First-principles data

- bare Mo(110) surface, reaction Mo(CO)6 → Mo(CO)5* + CO* at a full inhibitor layer of C6H6 (bound by C6H6 → C6H5* + ½ H2; 2.6 per nm²), 1.54 nm² supercell, gas pressure 10 Pa: transition-state theory on optB88-vdW//r2SCAN+rVV10 (remark: not checked against measurements; from a constrained structure, not a true saddle; the inhibitors move aside, over an unknown barrier; the rate leaves out the wait in a deeper state, so may be far too fast; the top may be a constrained point on the way into the layer; with estimated vibrations) log10 of the rate constant from the adsorbed state in s⁻¹ at 250 °C 4.9